{"compound": "Sr2HgGe", "space_group": "Pm-3m, No. 221", "method": "PBEsol+D3", "remark": "doubtful: it includes the strain energy of another functional's geometry", "total energy with respect to the Fm-3m-ordered phase [meV per atom]": 66.14}
{"compound": "HfCo2Ga", "space_group": "Pm-3m", "method": "SCAN+rVV10", "remark": "doubtful: it includes the strain energy of another functional's geometry", "total energy with respect to the Fm-3m-ordered phase [meV per atom]": 110.4}
{"compound": "ZrCo2Al", "space_group": "P4/mmm", "system": "P4/mmm order with 67% unlike pairs", "method": "MS0", "remark": "doubtful: it includes the strain energy of another functional's geometry", "total energy with respect to the Fm-3m-ordered phase [meV per atom]": 112.6}
{"compound": "RhPdIn2", "space_group": "Pm-3m", "method": "DFT (r2SCAN)", "remark": "doubtful", "total energy with respect to the Fm-3m-ordered phase [meV per atom]": -12.33}